transition-state theory on optB88-vdW//r2SCAN+rVV10 (no better than guessing on published processes) gives the initial uptake of bis(tert-butylimido)bis(dimethylamido)molybdenum with no inhibitor on TiN(111), with a full layer of O in the places of the next N, and H on one O in three versus amorphous SiO2 with 4.1 OH per nm² (precursor at 10 Pa) (remark: r2SCAN+rVV10 missed its lab check on sticking probabilities; first steps on ideal surfaces, not a film's selectivity; one patch of a glass that a learned potential made; the slab has a lower form; this approach missed its lab check on selectivity; uptake on SiO2 may be too high; uptake on oxidised TiN may be too high) a log10 of the uptake rate on oxidised TiN over that on SiO2 (150 °C) of 0.0, a log10 of the uptake rate on oxidised TiN over that on SiO2 (250 °C) of 0.0 and a log10 of the uptake rate on oxidised TiN over that on SiO2 (350 °C) of 0.0.